Calculated properties

| Compound | Symmetry | System | Functional | Remark | Result |
|---|---|---|---|---|---|
| IrInO₄ | P2/c, monoclinic | neutral vacant In site (Va_In), 24-atom cell | vdW-DF2 | - | density of states within about 0.4 eV of the Fermi level 0.636 states/eV per atom |
| ZnN6 | C2 | - | HSE | - | calculated band gap 5.15 eV |
| AgCu₆In | P-6m2, hexagonal | neutral interstitial C (Cᵢ), 24-atom cell, from the pure elements | MS-PBEl | doubtful: it includes the strain energy of another functional's geometry | formation energy 3.31 eV |
| Sr₂Cu | I4/mcm, tetragonal | - | rev-vdW-DF2 | doubtful: it includes the strain energy of another functional's geometry | formation energy -0.02 eV/atom |
| B2 RhGa | Pm-3m | neutral Ga vacancy, 32-atom cell | r²SCAN | - | density of states within about 0.4 eV of the Fermi level 0.226 states/eV per atom |
| SnPtSe₄ | P-3m1, trigonal | neutral Se antisite on the Pt site (Se_Pt), 24-atom cell | LDA | - | density of states within about 0.4 eV of the Fermi level 0.260 states/eV per atom |
| In₃Al₃P₅As | Pmm2, orthorhombic | neutral vacant P site (Va_P) (site 3 of 5), 24-atom cell, from the pure elements | rSCAN | doubtful: it includes the strain energy of another functional's geometry | formation energy 4.45 eV |
| BaMgY₂O₅ | Immm, orthorhombic | (100)-oriented surface, 3.8 Å film | HSE | - | surface energy 1.05 J/m2 |